Computed values

Calculations on monoclinic Co₃Sn₄ (C2/m) (FM state) with vdW-DF-C09 yield a magnetic moment per atom of 0.13 μB/atom. With PET-OMAD-S (machine-learned potential), we obtain for Ga2Al2BSb5 (R3m) an average volume per atom of 26.5 A^3/atom. Calculations on monoclinic Sr₂Pt₆Si (C2/m) with DFT (PBEsol) yield a lowest ω_opt(Γ) (< 0 if imaginary) of 63.44 cm-1. With PET-OMat-S (machine-learned potential), we obtain for RuCuCo2Al4 (I4/mmm) an elastic modulus C44 of 122.1 GPa, a Poisson's ratio from the Hill-averaged bulk and shear moduli of 0.273, a v_L (polycrystal) of 6.601 km/s, an isotropic aggregate V_S of 3.689 km/s and an elastic Debye temperature θ_D of 526.9 K. Calculations on trigonal Hg₂ZnSeTe₂ (P3m1) (at 4 gigapascals) with Stillinger-Weber (force field) yield an average volume per atom of 27.5 A^3/atom. With DFT (LDA), we obtain for monoclinic Au₂Al₂GeO₆ (C2/m) (remark: doubtful: it includes the strain energy of another functional's geometry) a formation energy of -2.09 eV atom⁻¹. Calculations on monoclinic ethenetetracarbonitrile (C₆N₄) (P2₁/c) ((010) in-plane biaxial strain of +0.8%) with DD-RSH-CAM yield a theoretical E_gap of 4.53 eV. Calculations on CuTl5 (P4/mmm) (on the lattice of CuIn5) with BEEF-vdW (remark: doubtful) yield a D(E) averaged from about 0.2 eV below to about 0.2 eV above E_F of 0.482 states/eV per atom. Calculations on B27-titanium monoboride (+4.5% strain along [100], no Poisson relaxation) with DFT (PBEsol) yield a D(E) averaged from about 0.2 eV below to about 0.2 eV above E_F of 0.513 states/eV per atom, a strain energy of 26.66 meV per atom and a uniaxial stress (tension positive) of 17.57 GPa. With HISS, we obtain for Co4Au (I4/m) (spins alternating (001) planes) a magnetic moment per atom of 0.00 μB/atom. With HSE06+D3, we obtain for tetragonal antimonyl bromide (SbOBr) (P4/nmm) ((001) in-plane biaxial strain of +3%) a unit-cell parameter a of 3.889 Å, a lattice parameter c of 8.215 Å, a ρ of 5.819 g cm⁻³, an avg. NN distance r_NN of 2.556 Å, a minimum first-shell distance around Br of 3.136 Å and a distance from bromine to the furthest atom in its first coordination sphere of 3.305 Å. With hybrid DFT (HSE06), we obtain for triclinic PbCd₂ZnSe₄ (P1) a formation energy of -0.64 eV atom⁻¹. With HSEsol, we obtain for Zr3ZnP (Cmcm) (remark: doubtful: it relaxed to a cell whose proportions differ from the given one's by over 8%) a theoretical E_gap of 0.00 eV. With DFT (r2SCAN), we obtain for monoclinic K₂Li₄Ac₂BiSb₃ (Cm) (remark: doubtful) a conduction-band effective mass of 0.62 m₀. Calculations on tetragonal NpPd₂Si₂ (I4/mmm) with DFT (LDA) (remark: not the ground state) yield a D(E) averaged from about 0.2 eV below to about 0.2 eV above E_F of 2.142 states/eV per atom, a spin polarisation of the electronic states near the Fermi level of 66.40 % and a max. atomic spin moment m_s of 3.346 μB. Calculations on orthorhombic AuPd₃ (Cmmm) with RPA@PBEsol (remark: doubtful: it includes the strain energy of another functional's geometry) yield a formation energy of -0.05 eV atom⁻¹. With DFT (r2SCAN), we obtain for Au2Ni2TeO6 (C2/m) (remark: not the ground state) a max. atomic spin moment m_s of 1.629 μB. Calculations on orthorhombic SrCoAl₂ (Cmcm) with hybrid DFT (HSE06) yield a D(E) averaged from about 0.2 eV below to about 0.2 eV above E_F of 0.422 states/eV per atom. Calculations on cubic AgNiSn (F4̄3m) with PBEsol+DMFT yield a maximum long-time d-shell magnetic moment in the paramagnetic phase of 0.060 μB, a largest instantaneous d-shell magnetic moment of 0.951 μB and a m*/m_band of 1.223. With MVS, we obtain for rhombohedral La₂NiVO₆ (R3̄) (at 4.5 gigapascals) a D(E) averaged from about 0.2 eV below to about 0.2 eV above E_F of 0.521 states/eV per atom, a spin polarisation of the electronic states near the Fermi level of -100 % and a max. atomic spin moment m_s of 1.605 μB. Calculations on monoclinic NbMo₃SSe₇ (Pm) with r2SCAN+D3(BJ) yield a D(E) averaged from about 0.4 eV below to about 0.4 eV above E_F of 0.292 states/eV per atom. With PET-MAD-S 1.6 (machine-learned potential), we obtain for tetragonal Lu₃O₄I (P4/mmm) an elastic modulus C44 of 15.57 GPa and a Poisson's ratio from the Hill-averaged bulk and shear moduli of 0.281. Calculations on orthorhombic C₄H₉NSe₃ (P2₁2₁2₁) with DFT (LDA) yield a theoretical lowest direct band-gap energy E_dir of 1.176 eV. Calculations on rhombohedral Ba₃Y₄O₉ (R3) ((101̄0) plane strained biaxially by +2%, remaining dimensions unchanged) with DFT (PBEsol) yield a reciprocal of the direction-averaged inverse hole effective mass of 1.405 m₀, a strain energy of 9.392 meV per atom and a mean in-plane stress σ_∥ (positive = tensile) of 4.614 GPa.